Al5C3N in P63mc, No. 186, absolute temperature 600 K
functional: r2SCAN meta-GGA
median MFP of heat-carrying phonons: 13 nm
median group velocity of heat-carrying phonons: 5.0 km/s
κ-weighted median phonon relaxation time: 3.0 ps

monoclinic MgB12C2, free carriers (electrons)
functional: r2SCAN+SOC
peak relaxation-time-normalized power factor at room temperature: 11 ×10¹⁰ W/(m K² s)
peak relaxation-time-normalized power factor at 600 K: 33 ×10¹⁰ W/(m K² s)
peak relaxation-time-normalized power factor at 900 K: 62 ×10¹⁰ W/(m K² s)

chalcopyrite silver gallium sulfide, p-type conduction
functional: HSE06+SOC
thermoelectric power (TEP) at 900 K with doping of 1e+18 per cubic centimetre: 761 uV/K
thermoelectric power (TEP) at 900 K with doping of 1e+19 per cubic centimetre: 563 uV/K
thermoelectric power (TEP) at 900 K with doping of 1e+20 per cubic centimetre: 367 uV/K
thermoelectric power (TEP) at 900 K with doping of 1e+21 per cubic centimetre: 184 uV/K

NbO2I in Pnma, No. 62, absolute temperature 300 K
functional: r2SCAN+rVV10
lattice contribution to the thermal conductivity parallel to a: 1.2 W/mK
κ_L,b: 11 W/mK
c-axis lattice thermal conductivity: 12 W/mK